Simulation summary

We ran harmonic transition-state theory on RPBE//rev-vdW-DF2 on the reaction Ti(N(CH3)2)2Cl2* + SiH3* → Ti(N(CH3)2)2Cl* + SiH3Cl* on Si/Ti-terminated C54-TiSi2(131) (axes a < b < c) and found that its log10 of the forward rate constant in site⁻¹ s⁻¹ at 200 °C and unit coverages is 3.1, its log10 of the forward rate constant in site⁻¹ s⁻¹ at 300 °C and unit coverages is 5.2, its log10 of the forward rate constant in site⁻¹ s⁻¹ at 400 °C and unit coverages is 6.7 and its log10 kb (s⁻¹ per site, unit coverages) at 300 °C is 2.8.
When electron-induced charge-separating dissociation of the isolated Co(CO)(NO)(pyridine) complex into Co(CO)(NO)⁻ and pyridine⁺, with the electron scattered (py: pyridine) is calculated with PBE0-D3(BJ)//ωB97X-D3(BJ) (remark: not checked against measurements), the thermochemical onset at 0 K is 8.71 eV.
We ran HSE06 on r²SCAN geometries on an O atom (bonded to 3 In and 1 Ga; 3.89 Å from the defect) at interstitial H (charge +1; as a hydroxyl; nearest metals In at 2.5 Å, In at 2.7 Å, In at 2.9 Å, In at 3.0 Å and In at 3.1 Å) in amorphous In-Ga-O with In:Ga = 3:1 (remark: such values missed their lab check; a learned potential made the glass) and found that its ¹⁷O quadrupolar coupling constant C_Q is 4.88 MHz.
We ran r²SCAN+rVV10 on the band of the symmetric stretch of H bonded to Mo and Si (mixed with the antisymmetric stretch of H bonded to Mo and Si; 4 modes per cell) at the reacting site after the step Si2H6 → SiH3* + SiH3* on bare Mo(110) surface (cell covering 1.1 square nanometres) (remark: not checked against measurements; the product may have lower forms) and found that its per-cell infrared absorption intensity for light polarized normal to the surface is 34 km/mol.
We ran HSE06 ΔSCF on r²SCAN geometries on a Ga atom (neighbours O at 1.79, 1.87, 1.87 and 2.00 Å; nearest metal In at 3.01 Å; 2.3 Å from the defect) at an O vacancy (charge +2; the missing O was bonded to 1 In and 3 Ga; nearest metals Ga at 2.2 Å, Ga at 2.3 Å, Ga at 2.3 Å, In at 2.7 Å and Ga at 3.0 Å) in amorphous In-Ga oxide (In:Ga = 1:1) (remark: not checked against measurements; a learned potential made the glass; without the cell's charged background, about 0.2 eV higher per unit of positive charge) and found that its gallium 2p core-level binding energy minus its mean value in the film without defects is 0.52 eV.
We ran ωB97M-V//ωB97X-D3(BJ) on gaseous WF6(thf) (name: hexafluoro(tetrahydrofuran)tungsten) and found that its contribution of oxygen 2p atomic orbitals to the molecular orbital that loses an electron on vertical ionization is 61 %, its contribution of hydrogen 1s atomic orbitals to the molecular orbital that loses an electron on vertical ionization is 21 %, its contribution of carbon 2p atomic orbitals to the molecular orbital that loses an electron on vertical ionization is 13 % and its RMS radius of the orbital vacated by vertical ionization is 1.5 Å.
When Mg on B's site next to Mg on B's site in h-BN (space group P63/mmc) (at the measured lattice, charge -1, spin 1/2, about C1 symmetry, nucleus: Mg with 4 N at 1.92 to 2.27 Å, part of the defect, 1.92 Å from the atom with the most spin) is calculated with r²SCAN on HSE06 geometries (remark: this charge is never the stable one; the sign means little, as η is near 1), the CQ(²⁵Mg) is 10.9 MHz.
When the first transition state in the aqueous oxidation of the Si-Si bond of SiH2(SiH3)-SiH3 (a cluster model of silicon) by HO2⁻ (1 further explicit water, etchant at 1 mol/L, multistep oxidation; at this point: Si-O forms) is calculated with B3LYP-D4/C-PCM, the r(Si–Si_leaving) is 2.331 Å and the absolute value of the imaginary frequency is 79 cm⁻¹.
We ran DD-r²SCAN + one-dimensional multiphonon theory with HSE06 coupling on a substitutional nitrogen impurity at the oxygen site in hafnium oxide (HfO2) (space group Pca21, No. 29) (3-fold Hf-coordinated O site, mean distance 2.10 Å, total magnetic moment 1 μB for q = +2 and 0 μB for q = +1, metastable configuration for q = +1) (remark: such values missed their lab check badly, and real capture can be far faster) and found that its hole trapping cross-section at room temperature, direct multiphonon mechanism, trap charge +1 before capture is 1e-20 cm².
We ran RPBE on rescaled r²SCAN geometries on a free-standing [100] NW (diameter 1.69 nm) of rhodium silicide (RhSi) (space group P213, No. 198) (Rh41Si41 per period, 82 atoms in total) (remark: not checked against measurements; partly reconstructed from the ideal cut) and found that its energy per atom relative to the bulk crystal at 0 K is 0.278 eV per atom and its surface excess energy based on nominal area at 0 K is 1.44 J m-2.
We ran RPBE//rev-vdW-DF2 on the reaction Hf(CH3)2Cp2* → Hf(cyclo[CCHCHCHCH])(CH3)2(Cp)* + H* on Hf/N-terminated HfN(100) (remark: the saddle has no imaginary mode on a rigid slab) and found that its ETS − E(gas-phase reactant) is 1.16 eV.
We ran r²SCAN molecular dynamics on one impact of a neutral 25 eV H atom on Si(100)-(2×1) with H-saturated dimers (1 H on each dimer Si) (incident at 0° to the surface normal, trajectory 1.92 Å and 0.14 Å from two Si atoms at depths of 1.2 Å and 2.5 Å below the top respectively, 0 K slab, snapshot at peak projectile force) (remark: the pseudopotentials make the closest collision's repulsion too low; one trajectory, not a mean) and found that its internuclear distance between the projectile and the closest Si atom is 0.69 Å, its projectile depth below the topmost host atom (negative if above) is 1.79 Å and its projectile's kinetic energy is 1.74 eV.